Formula & System & Theory & Remark & (+2/+1) charge transition level above the VBM of 4H-SiC [eV] & Energy of the 4H-SiC CBM above the +2/+1 transition level [eV] & Trap energy E_T − E_V for the +2/+1 transition, with respect to the a-SiO2 valence band [eV] & (+2/+1) charge transition level below the CBM of amorphous SiO2 [eV] \\
\hline
C at an interstitial site near the interface between (1-100)-oriented 4H-SiC and its SiO2 overlayer & interface 1, 5.7 Å inside the a-SiO2, the +2 charge state binding to 1 O and 1 Si, the -2 state to 1 O and 2 Si & hybrid DFT (HSE06) & one site in one model; a metastable level; includes a wider rearrangement of the stack; its depth differs with its charge; this method missed its lab check & 0.45 & 2.69 & 2.75 & 4.73 \\